Computed values

1. Cu₂HgSnTe₂Se₂ [C2], Hg-site Li: HSE acceptor level (-/0) above Ev 0.04 eV, acceptor level (-/0) below Ec 0.33 eV
2. CaCuN [P4₂/mmc], H in an interstitial position: HSE transition level (-/+) above Ev 1.12 eV, transition level (-/+) below Ec 0.26 eV
3. YZnAsO [P4/nmm], vacant As site: HSE (remark: further charges may be stable) transition level (-/+) above Ev 1.20 eV, transition level (-/+) below Ec 0.60 eV, double acceptor level (2-/-) above Ev 1.39 eV, double acceptor level (2-/-) below Ec 0.40 eV, triple acceptor level (3-/2-) above Ev 1.47 eV, triple acceptor level (3-/2-) below Ec 0.32 eV
4. ferroelectric orthorhombic hafnium oxide, Mg in an interstitial position: r2SCAN with HSE06 band edges (remark: further charges may be stable) double donor level (+/2+) above Ev 4.84 eV, double donor level (+/2+) below Ec 1.24 eV
5. barium tritelluride [P4̄2₁m], Te-site Br, site 4e at 0.2 0.7 0.5: r2SCAN+rVV10 with HSE06 band edges donor level (0/+) above Ev 0.89 eV, donor level (0/+) below Ec 0.61 eV, acceptor level (-/0) above Ev 1.03 eV, acceptor level (-/0) below Ec 0.47 eV
6. zinc-blende boron arsenide, complex of As-site C and As-site C: HSE transition level (2-/0) above Ev 0.38 eV, transition level (2-/0) below Ec 1.45 eV
7. Mg2OSe [Pmmn], O on Se's site: HSE (remark: further charges may be stable) transition level (2-/0) above Ev 3.50 eV, transition level (2-/0) below Ec 0.07 eV
8. sphalerite (zinc sulfide), complex of Zn-site Na and H in an interstitial position: r²SCAN transition level (2-/0) above Ev 2.27 eV
9. Ga₂Al₂As₂O₉ [Pbam], vacant As site: r2SCAN with HSE06 band edges (remark: further charges may be stable) triple acceptor level (3-/2-) above Ev 2.40 eV, triple acceptor level (3-/2-) below Ec 2.60 eV
10. m-zirconia, complex of O-site N and Zr-site Ti: PBE0 (remark: N_O–Ti_Zr(+5) may not be converged) transition level (4+/5+) above Ev 1.40 eV
11. KBaYSi2O7 [P21/c], Al on Si's site, site 4e at 0.33 0.73 0.38: r2SCAN with HSE06 band edges donor level (0/+) above Ev 0.25 eV, donor level (0/+) below Ec 6.24 eV, acceptor level (-/0) above Ev 1.15 eV, acceptor level (-/0) below Ec 5.34 eV
12. CuAu-ordered In₀.₅Ga₀.₅P, interstitial Ga: r2SCAN with HSE06 band edges (remark: further charges may be stable) triple donor level (2+/3+) above Ev 0.31 eV, triple donor level (2+/3+) below Ec 1.44 eV, double donor level (+/2+) above Ev 0.57 eV, double donor level (+/2+) below Ec 1.18 eV, donor level (0/+) above Ev 1.74 eV, donor level (0/+) below Ec 0.01 eV
13. pucherite (bismuth vanadate), O-site Cl, site 8d at 0.15 0.31 0.04: HSE donor level (0/+) above Ev 2.17 eV, donor level (0/+) below Ec 1.56 eV
14. La₂GaN₃ [C2/c], La antisite on the Ga site: r2SCAN with HSE06 band edges double donor level (+/2+) above Ev 0.29 eV, double donor level (+/2+) below Ec 2.34 eV, donor level (0/+) above Ev 0.78 eV, donor level (0/+) below Ec 1.85 eV, transition level (2-/0) above Ev 2.56 eV, transition level (2-/0) below Ec 0.07 eV
15. copper germanium sulfide [Imm2], vacant Ge site: r2SCAN with HSE06 band edges (remark: further charges may be stable) acceptor level (-/0) above Ev 0.19 eV, acceptor level (-/0) below Ec 0.46 eV, double acceptor level (2-/-) above Ev 0.35 eV, double acceptor level (2-/-) below Ec 0.30 eV
16. MgB₂C₂ [Cmce], C antisite on the B site, site 8e at 0.25 0.09 0.25: r2SCAN with HSE06 band edges donor level (0/+) above Ev 1.57 eV, donor level (0/+) below Ec 0.32 eV
17. In3PO4 [P63], In vacancy: HSE acceptor level (-/0) above Ev 0.02 eV, acceptor level (-/0) below Ec 1.17 eV
18. Sr3O(CO4) [I4/mcm], F on O's site, site 4c at 0 0 0: HSE (remark: further charges may be stable) donor level (0/+) above Ev 6.08 eV, donor level (0/+) below Ec 0.50 eV
19. ordered GeSe₀.₂₅S₀.₇₅ [P1̄], vacant Se site: HSE transition level (0/2+) above Ev 0.56 eV, transition level (0/2+) below Ec 1.08 eV, acceptor level (-/0) above Ev 1.09 eV, acceptor level (-/0) below Ec 0.56 eV, double acceptor level (2-/-) above Ev 1.10 eV, double acceptor level (2-/-) below Ec 0.54 eV
20. SrSi6N8 [Imm2], Si vacancy, site 4d at 0 0.37 0.49: HSE transition level (4-/3-) above Ev 4.00 eV, transition level (4-/3-) below Ec 0.46 eV
21. CdIn₂GeAs₄ [I4̄2m], vacant As site: DD-RSH-CAM donor level (0/+) above Ev 0.48 eV, donor level (0/+) below Ec 0.06 eV
22. ordered ZnGe₀.₅Si₀.₅N₂ [P2₁], vacant N site, site 2a at 0.44 0.87 0.39: r2SCAN with HSE06 band edges (remark: further charges may be stable) transition level (+/3+) above Ev 0.27 eV, transition level (+/3+) below Ec 3.89 eV, donor level (0/+) above Ev 2.82 eV, donor level (0/+) below Ec 1.34 eV, acceptor level (-/0) above Ev 3.33 eV, acceptor level (-/0) below Ec 0.83 eV
23. two-layer pseudowollastonite (CaSiO3) [C2/c], N on O's site, site 8f at 0.11 0.31 0.75: HSE (remark: further charges may be stable) acceptor level (-/0) above Ev 2.14 eV, acceptor level (-/0) below Ec 4.40 eV
24. Ag₈GeS₆ [Pna2₁], S-site Cl, site 4a at 0.12 0.27 -0.01: HSE donor level (0/+) above Ev 1.52 eV, donor level (0/+) below Ec 0.01 eV
25. cubic yttrium oxide [Ia3̄], interstitial O: HSE double donor level (+/2+) above Ev 0.50 eV, double donor level (+/2+) below Ec 5.16 eV, donor level (0/+) above Ev 0.80 eV, donor level (0/+) below Ec 4.86 eV, transition level (2-/0) above Ev 2.05 eV, transition level (2-/0) below Ec 3.61 eV
26. IGZO [P2/m], complex of In-site Hf and a vacant Zn site, an ordered alloy: r²SCAN (remark: the host may rearrange around Hf_In–v_Zn(+1)) transition level (-/+) above Ev 0.01 eV
27. zirconium(IV) nitride [Pnma], N-site C, site 4c at 0.36 0.25 0.48: HSE transition level (-/3+) above Ev 0.51 eV, transition level (-/3+) below Ec 1.48 eV
28. silver tantalate [R3̄c], Ta-site Ti: r2SCAN with HSE06 band edges (remark: further charges may be stable) double acceptor level (2-/-) above Ev 3.28 eV, double acceptor level (2-/-) below Ec 0.10 eV
29. ordered Mg₀.₅Cd₀.₅Te₀.₅Se₀.₅ [R3m], Cd-site In: HSE (remark: further charges may be stable) transition level (-/+) above Ev 1.79 eV, transition level (-/+) below Ec 0.04 eV
30. 4H-silicon carbide, complex of Si-site Ti and a vacant Si site: r²SCAN (remark: Ti_Si–v_Si can rearrange into a lower defect) triple acceptor level (3-/2-) above Ev 2.26 eV
31. Ge₃O₄ [P4₂/mbc], O-site C, site 8h at 0.1 0.62 0: r2SCAN with HSE06 band edges (remark: further charges may be stable) double acceptor level (2-/-) above Ev 1.58 eV, double acceptor level (2-/-) below Ec 1.59 eV
32. ordered Hf₀.₅Ti₀.₅O₂ [P2/c], Hf-site Cr: HSE (remark: further charges may be stable) double acceptor level (2-/-) above Ev 4.31 eV, double acceptor level (2-/-) below Ec 0.52 eV